r2SCAN+rVV10 run on (110)-oriented In2GeSe4 surface in No. 12, half a layer of Ge termination above Se finished: displacement of surface germanium atoms away from the middle of the slab = -0.22 angstrom
DFT (r2SCAN) run on (100)-oriented HfCuGe surface in No. 62, Hf termination above Cu finished: displacement of surface hafnium atoms away from the middle of the slab = -0.32 angstrom
DFT (r2SCAN) run on (001)-oriented RuAsTe surface in No. 14, Te termination above As finished: displacement of surface tellurium atoms away from the middle of the slab = -0.02 angstrom
DFT (r2SCAN) run on (100)-oriented YSnF7 surface in No. 14, F termination above F finished: displacement of surface fluorine atoms away from the middle of the slab = 0.11 angstrom
r2SCAN+U run on Na2UO2(BO3) in No. 63, (100) surface plane, NaO termination above UO3B finished: displacement of surface oxygen atoms away from the middle of the slab = 0.03 angstrom, displacement of surface sodium atoms away from the middle of the slab = -0.18 angstrom
r2SCAN+U run on (110)-oriented KTl2MoF6 surface in No. 225, 2 F termination above KTl2MoF2 finished: displacement of surface fluorine atoms away from the middle of the slab = -0.23 angstrom
DFT (r2SCAN) run on (100)-oriented BaPt2Ga2 surface in No. 14, Ga termination above Pt and Ba finished: displacement of surface gallium atoms away from the middle of the slab = 0.11 angstrom
DFT (r2SCAN) run on (001)-oriented 6-MnP4 surface in No. 2, P termination above P and Mn finished: displacement of surface phosphorus atoms away from the middle of the slab = -0.04 angstrom
DFT (r2SCAN) run on (0001)-oriented Li3Al2 surface in No. 166, half a layer of Li termination above Li and Al finished: displacement of surface lithium atoms away from the middle of the slab = -0.24 angstrom
DFT (r2SCAN) run on (001)-oriented Ag3Sn surface in No. 139, half a layer of AgSn termination above 2 Ag finished: displacement of surface tin atoms away from the middle of the slab = -0.34 angstrom, displacement of surface silver atoms away from the middle of the slab = -0.35 angstrom
DFT (r2SCAN) run on (101)-oriented WGe2 surface in No. 139, Ge termination above W finished: displacement of surface germanium atoms away from the middle of the slab = -0.03 angstrom
DFT (r2SCAN) run on (201)-oriented Y3HfN4 surface in No. 65, N termination above Y3HfN2 finished: displacement of surface nitrogen atoms away from the middle of the slab = -0.16 angstrom
DFT (r2SCAN) run on LaTi2Ir2 in I4/mmm, (101) surface, ending in half a plane of La over Ti finished: displacement of surface lanthanum atoms away from the middle of the slab = -0.36 angstrom
DFT (r2SCAN) run on (001)-oriented ordered MnNi2Ga0.5Al0.5 surface in No. 123, half a layer of MnGa termination above 2 Ni finished: displacement of surface manganese atoms away from the middle of the slab = -0.13 angstrom, displacement of surface gallium atoms away from the middle of the slab = -0.26 angstrom
DFT (r2SCAN) run on (010)-oriented Rb4P2S6·6H2O surface in No. 14, RbO termination above SH2 finished: displacement of surface oxygen atoms away from the middle of the slab = 0.34 angstrom, displacement of surface rubidium atoms away from the middle of the slab = -0.42 angstrom
DFT (r2SCAN) run on YSi in P21/m, (001) surface, ending in Y over Si finished: displacement of surface yttrium atoms away from the middle of the slab = -0.19 angstrom